Calculated properties

When TiMnO4 (space group Cmmm) is calculated with revPBE, the max. atomic spin moment m_s is 2.715 μB.

When N4Ti3Zr (space group R-3m, #166) ((0001) in-plane biaxial strain of +1.6%) is calculated with PBEsol, the volume is 10.1 Å³/atom.